crystal & symmetry & functional & remark & result \\
\hline
ordered KLiSe0.5Te0.5 & P4mm & GGA-PBEsol & without LO-TO splitting & highest phonon wavenumber at q = 0 (without LO–TO splitting) 353 cm-1 \\
KYTe2 & R-3m & r2SCAN-L & - & V/N 35.3 Å³/atom \\
YIn3Cu4O8 & R-3m & GGA-PBEsol & - & G_VRH 34.09 GPa; Young's modulus E in the Hill approximation 94.05 GPa; elastic modulus C11 170.6 GPa; elastic modulus C12 75.92 GPa; elastic modulus C13 107.4 GPa; elastic modulus C33 317.5 GPa \\
WV2C3 & Amm2 & GGA-PBEsol & - & net spin moment 0.07 μB per atom \\